DFT-LDA predicts that hexagonal FeSb (P6$_3$/mmc) (ferromagnetic (0001) sheets with alternating magnetization) (remark: doubtful: it includes the strain energy of another functional's geometry) has an E − E$_{FM}$ (reference started ferromagnetic) of 144.5 meV per Fe atom.
SevenNet-l3i5 (machine-learned potential) gives AuCuHg2Si2 (F222) (at 5 GPa) a volume per atom of 18 Å3/atom.
PBE+U predicts that tetragonal GdTl$_9$Te$_6$ (I4/m) has an enthalpy of formation of -0.6 eV per atom.
DFT-LDA predicts that a sheet of YLuCl$_6$ has a computed lowest direct bandgap of 4.994 eV.
HSE06@PBE predicts that monoclinic HfZrO$_4$ (Pc) (-1.5% biaxial strain parallel to (001)) has a computed E$_g$ of 5.8 eV.
DFT (PBE) gives orthorhombic WRuO$_4$ (Cmmm) (+2.4% biaxial strain parallel to (001)) a N(E) within ~0.2 eV of E$_F$ of 0.454 states/eV per atom, an E$_{strain}$ of 16.37 meV/atom and a ⟨σ$_∥$⟩ (tension positive) of 10.52 GPa.
DFT (PBEsol) predicts that rhombohedral CdAl$_4$As$_4$S (R3m) has a lowest q = 0 optical phonon frequency ν$_{opt}$ (minus sign if imaginary) of 38.65 cm⁻¹.
DFT (r2SCAN) gives RbCu4Te3 (P4/mmm) (+1.5% biaxial strain in the (001) plane) a N(E) within ~0.2 eV of E$_F$ of 0.340 states/eV per atom, an E$_{strain}$ of 1.065 meV/atom and a ⟨σ$_∥$⟩ (tension positive) of 0.360 GPa.